rock-salt ThN [Fm-3m], (100) surface by DFT (LDA) → work function 2.33 eV; vs measured: ThN (Fm-3m): work function = 3.1 eV
MnAu6Zn [P4/mbm] by DFT (r2SCAN) → largest atomic moment 4.35 μB, magnetisation 0.00 T, size of the spin polarisation at Fermi level 0.00 %, lead of parallel spins over the best other order -69 meV per magnetic atom
In2AlAsSe3 [Cm] by r²SCAN+rVV10 → volume 27.2 Å³/atom
Cs2HgS2 [Cmmm] by r²SCAN+rVV10 → density 4.62 g/cm³, energy above competing phases 32 meV/atom, cohesive energy 2.71 eV/atom
Cu3VS3 [C2/m] by r²SCAN+rVV10 → density 5.04 g/cm³, cohesive energy 4.32 eV/atom, states at Fermi level 0.304 per eV per atom
K3DyF6 [P6_3/mmc] by hybrid DFT (HSE06) (remark: 4f levels left out) → calculated band gap 6.19 eV
Cu8Si [Fm-3m] by DFT (r2SCAN) → bulk modulus 162 GPa
W2Be2C3 [P6_3/mmc] by DFT (r2SCAN) → bulk modulus 315 GPa
HfNb2O5 [Immm] by DFT (r2SCAN) → density 7.80 g/cm³, energy above competing phases 338 meV/atom, cohesive energy 6.89 eV/atom, states at Fermi level 0.22 per eV per atom
LuFeBC [Pmc21] by DFT (r2SCAN) → energy of formation -0.32 eV/atom
Ba4Mn2As2Te3 [I4/mmm] by r²SCAN+rVV10 → volume 30.7 Å³/atom
Cs2SiP2 [Ibam] by DFT (r2SCAN) → energy of formation -0.62 eV/atom
La3Cr2N6 [I4/mmm] by DFT (r2SCAN) → energy of formation -1.19 eV/atom
K6MgSi8 [I-42m] by DFT (r2SCAN) → volume 32.0 Å³/atom
ZrMnP2S [I4/mmm] by r²SCAN+rVV10 → largest atomic moment 4.08 μB, magnetisation 0.00 T, size of the spin polarisation at Fermi level 0.00 %, lead of parallel spins over the best other order -12 meV per magnetic atom
MgGaAlSnAs4 [Pc] by hybrid DFT (HSE06) → calculated least direct gap 1.42 eV
Mo2O3 [P4/mbm], no spin by DFT (r2SCAN) → energy of formation -1.77 eV/atom
AcFe2Ge2 [C2/m] by DFT (r2SCAN) → density 8.15 g/cm³, energy above competing phases 170 meV/atom, cohesive energy 4.39 eV/atom, states at Fermi level 0.55 per eV per atom
ilmenite-type ZnSnO3 [R-3] by DFT (r2SCAN) → shear modulus 48 GPa, Young's modulus 131 GPa
SmYMn2AlGe2Si [Amm2] by DFT (r2SCAN) (remark: 4f moments left out) → net moment 0.00 μB/atom
Mn4Si2B [I4/mmm], (101) surface by DFT (r2SCAN) → work function 4.16 eV
KNiO2 [P2_1/c] by r²SCAN+U (remark: the magnetic order is undecided) → net moment 0.00 μB/atom
Cs2HgSn [Cmcm] by HSEsol → calculated band gap 0.61 eV
ScZr2O3 [P-62m] by DFT (r2SCAN) → bulk modulus 199 GPa